{"compound": "Pd2Sn", "space_group": "Pnma", "system": "(101) surface, ending in Pd over Sn and 2 Pd", "method": "DFT (r2SCAN)", "γ_surf [J/m²]": 1.21}
{"compound": "Ba5Al5Si(10-11)", "space_group": "#187", "system": "terminated by half a layer of Ba over Al (out of BaAl) and Al", "method": "DFT (r2SCAN)", "vacuum work function [eV]": 2.14}
{"compound": "Ti2SnO6", "space_group": "#162", "system": "F atom occupying an O lattice site", "method": "r2SCAN with HSE06 band edges", "donor level (+/0) above Ev [eV]": 3.47, "donor ionization energy (+/0) [eV]": 0.01}
{"compound": "copper selenophosphate (Cu3PSe4)", "space_group": "#121", "system": "native Se interstitial, at the chemical potential limit most favorable to the defect", "method": "r2SCAN with HSE06 band edges", "remark": "further charges may be stable", "formation energy with the Fermi level at midgap [eV]": 2.52}
{"compound": "Ta2Mo2O11", "space_group": "#166", "method": "r2SCAN+rVV10", "exfoliation energy [meV/Å^2]": 31.6, "E_exfol/atom [meV per atom]": 58, "IE (monolayer) [eV]": 8.98, "depth of the monolayer conduction band minimum below the vacuum level [eV]": 5.75}
{"compound": "Cd0.875Sn0.125S", "space_group": "#186", "system": "substitutionally disordered alloy", "method": "r2SCAN+rVV10", "remark": "The cell didn't keep the structure that is given, since its atoms moved up to 1.8 Å from their sites, so its values are those of a distorted form", "volume per atom [Å^3/atom]": 25.3}
{"compound": "β-gallium sesquioxide", "space_group": "#12", "system": "pair made of a Be atom occupying a Ga lattice site and a Sn atom occupying a Ga lattice site", "method": "DFT (r2SCAN)", "donor level (+/0) above Ev [eV]": 0.03}
{"compound": "sphalerite zinc telluride", "system": "In atom occupying a Zn lattice site, at the chemical potential limit most favorable to the defect", "method": "r2SCAN+rVV10 with HSE06 band edges", "remark": "further charges may be stable", "formation energy with the Fermi level at midgap [eV]": 0.55}
{"compound": "GaTi2V2Se8(110)", "space_group": "#44", "system": "terminated by 4 Se over TiV, from the bulk band edges", "method": "DFT (r2SCAN)", "CBM depth below vacuum [eV]": 5.25}
{"compound": "ordered Ga0.25Al1.75O3", "space_group": "#148", "system": "Si atom occupying a Ga lattice site, at the chemical potential limit most favorable to the defect", "method": "r2SCAN with HSE06 band edges", "formation energy with the Fermi level at midgap [eV]": 0.81}
{"compound": "C12H6KN4O2S", "space_group": "#11", "method": "r2SCAN+rVV10", "exfoliation energy of the unrelaxed monolayer [meV/Å^2]": 16.3, "bulk interlayer spacing [angstrom]": 7.84, "shortest distance between atoms in adjacent layers [angstrom]": 2.17}
{"compound": "caesium perrhenate (CsReO4)", "space_group": "#62", "system": "(001) surface plane, terminated by O over O and Re", "method": "DFT (r2SCAN)", "γ_surf [J/m²]": 0.18}
{"compound": "majindeite (Mg2Mo3O8)", "system": "(10-10) surface plane, terminated by 2 O over Mg2O2", "method": "r2SCAN+U", "outward relaxation of surface O atoms relative to the slab center [angstrom]": -0.02}
{"compound": "Cu2CdGeTeSe3", "space_group": "Cm", "system": "In on Cd's site", "method": "r2SCAN+rVV10 with HSE06 band edges", "remark": "further charges may be stable", "donor level (+/0) above Ev [eV]": 0.79, "donor ionization energy (+/0) [eV]": 0.01}
{"compound": "manganese ditelluride (MnTe2)", "space_group": "#164", "method": "r2SCAN+rVV10", "μ_0M_s [T]": 0.46, "spin polarisation P(EF) [%]": 68}
{"compound": "V0.5W0.5B", "space_group": "#63", "system": "substitutionally disordered alloy", "method": "DFT (r2SCAN)", "volume per atom [Å^3/atom]": 9.7}
{"compound": "Ba8Sb4H2O(101)", "space_group": "#139", "system": "terminated by Ba over Sb, Ba and H, from the bulk band edges", "method": "r2SCAN+rVV10", "ionisation energy [eV]": 2.61}
{"compound": "AgScS2", "space_group": "P-3m1", "system": "Zr on Sc's site", "method": "r2SCAN with HSE06 band edges", "remark": "further charges may be stable", "donor level (+/0) above Ev [eV]": 1.92, "donor ionization energy (+/0) [eV]": 0.01}
{"compound": "Ca5Bi3F", "space_group": "#140", "system": "La atom occupying a Ca lattice site, direct coordinates 0 0 0, Wyckoff symbol 4c", "method": "r2SCAN+rVV10 with HSE06 band edges", "donor level (+/0) above Ev [eV]": 0.42, "donor ionization energy (+/0) [eV]": 0.01}
{"compound": "open-framework elemental silicon (Si24)", "system": "(001) surface plane, terminated by Si over Si and Si", "method": "DFT (r2SCAN)", "theoretical surface electronic gap [eV]": 0.00}
{"compound": "MgIr3Si7(10-11)", "space_group": "#167", "system": "terminated by half a layer of IrSi over Si, Si, IrSi and Mg", "method": "DFT (r2SCAN)", "vacuum work function [eV]": 4.57}
{"compound": "Rb2CuTaSe4", "space_group": "#70", "system": "Se monovacancy", "method": "DD-RSH-CAM", "remark": "further charges may be stable", "donor level (+/0) above Ev [eV]": 1.75, "donor ionization energy (+/0) [eV]": 2.08}
{"compound": "SnBi3(10-11)", "space_group": "#166", "system": "terminated by 2 Bi over SnBi", "method": "r2SCAN+rVV10", "γ_surf [J/m²]": 0.48}
{"compound": "SrZrO3", "space_group": "Pnma", "system": "N on O's site, site 8d at 0.21 0.54 0.71", "method": "r2SCAN with HSE06 band edges", "remark": "further charges may be stable", "emission linewidth at 300 K for electron capture by the 0 charge state [eV]": 0.69}